Simulation summary

r²SCAN predicts that NiSi26C27 (F-43m, #216) has a ΔEf of -0.22 eV atom⁻¹. r²SCAN gives Bi3O4Cl (C2/c, #15) a ΔEf of -1.35 eV atom⁻¹.